Calculated properties

S substituting for Sc at the coincidence interface of Al3Sc(111) with two sheets of graphene (a single solute atom per 0.87 nm², 3:16 in-plane cell ratio, misoriented by 30°, graphene strained 1.8%/1.8%) was studied in r²SCAN+rVV10 (remark: not checked against measurements; an idealized interface, with no sites tried inside the graphene), where its surface segregation energy of a substitutional solute from bulk Al3Sc onto the Al3Sc fracture surface (< 0 when bound) equals -2.14 eV.
chlorine substituted for scandium at the coincidence-site-lattice (CSL) interface of Al3Sc(111) and Ti(0001) (A = 0.87 nm² per solute, coincidence lattice of 1:4 surface meshes, azimuthal rotation 0°, Ti strained by -1.6% and -1.6%) was studied in r2SCAN meta-GGA (remark: not checked against measurements; an idealized interface, with no sites tried inside the Ti; the conductor would break within itself first), where its surface segregation energy of a substitutional solute from bulk Al3Sc onto the Al3Sc fracture surface (< 0 when bound) equals -3.28 eV.